Crystal	Symmetry	Functional	Remark	Bulk modulus K [GPa]
Zr2NiSi2	P4/mbm	PBEsol	-	162
TiMoCo2	Cmmm, #65	PBEsol	-	236
IrRhZnGa	F-43m, #216	HSE06	-	225
Cs2MoF5	P4/mmm, #123	PBEsol	not the ground state	23
WMoVCrC2	P4mm	HSEsol	-	351
PtSi4C4Sn	P3m1, #156	PET-OMat-S (machine-learned potential)	-	158
AlNb2W3	P4/mmm, #123	HISS	-	246
SrAgRhH6	F-43m, #216	PET-OMAD-S (machine-learned potential)	-	55
BaZnGaSi2	I-4m2, #119	PBEsol	-	66
Al2GeSe	I-42d, #122	LDA	-	63
TaRu3B	Pm-3m	PBEsol	-	299
CdGaAlSTe3	P1, #1	PET-MAD-S 1.6+D3(BJ) (machine-learned potential)	-	35
Sr2ZrPdO6	Fm-3m, #225	LC-ωPBE	-	192
Au3AlGa2Se6	C2/m	PET-OMat-S (machine-learned potential)	-	53
Sc2Ir3Zn	P-3m1, #164	PET-OMat-S (machine-learned potential)	-	165
BaPBiO6	P312, #149	PET-MAD-S 1.6+D3(BJ) (machine-learned potential)	-	104
ZnHfN2	R-3m, #166	PBEsol	-	213
Ti3Mo2Ni	P4/mmm	PBEsol	-	179
CaZn2O3	Immm	PBEsol	-	136
GaAlAsSb	P3m1, #156	PET-OMAD-S (machine-learned potential)	-	55
Ca4GeTe5	I4/mmm, #139	PET-OMAD-S (machine-learned potential)	-	40
CaAlNi4	F-43m, #216	PET-OMat-S (machine-learned potential)	-	122
ZrTi2Ru3	P4/mmm, #123	HSE06	-	226
K2Na2GeO4	C2/m, #12	SevenNet-l3i5+D3(BJ) (machine-learned potential)	-	47
V3W2	R-3m, #166	PET-OMAD-S (machine-learned potential)	-	215
CaLaPdGa	F-43m	PET-OMat-S (machine-learned potential)	-	52
ZrTa7	P4/mmm, #123	PBEsol	-	186
Al2BP2As	P3m1, #156	PBEsol	-	94
MgZn2CdTe4	Pm, #6	PET-OMat-S (machine-learned potential)	-	37
CaCuSiGe2	I4mm	PET-OMat-S (machine-learned potential)	-	71
TiCr2Mn	F-43m, #216	PBEsol	-	237
GdMnCo4	F-43m, #216	SevenNet-0 (machine-learned potential)	not the ground state	117